Simulation summary

triclinic AgCuCdSnSeS₃ (No. 1), biaxial ε_∥ = -3%, (010) plane by r²SCAN+D3(BJ)-ATM => strain energy E_s 9.367 meV per atom, average of the two in-plane principal stresses (tension taken as positive) -2.127 GPa